DFT results

LAK ΔSCF on r2SCAN geometries predicts that an O atom (of a hydroxyl; neighbours Ga at 1.90 Å (which has 4 O), In at 2.28 Å (6 O), In at 2.56 Å (7 O); H at 0.979 Å; 0.98 Å from the defect) at interstitial H (charge +1; as a hydroxyl; nearest metals Ga at 2.4 Å, In at 2.7 Å, Ga at 3.0 Å, Ga at 3.0 Å and In at 3.1 Å) in a-InGaO (In:Ga = 1:1) (remark: a learned potential made the glass; without the cell's charged background, about 0.2 eV higher per unit of positive charge) has a core-level O 1s binding-energy shift (relative to its element's mean in the defect-free film) of 1.51 eV.
HSE06 ΔSCF on r2SCAN geometries gives a tellurium atom occupying an oxygen lattice site in monoclinic HfO2 (charge 0, on the O site with 3 Hf at 2.04 to 2.14 Å, atom: O with 3 Hf at 2.03 to 2.38 Å, 2.8 Å from the defect) (remark: such values missed their lab check) a core-level O 1s binding-energy shift (relative to the same site in the perfect crystal) of -0.58 eV and a core-level O 1s binding-energy shift (relative to the mean over O's sites in the perfect crystal) of -0.84 eV.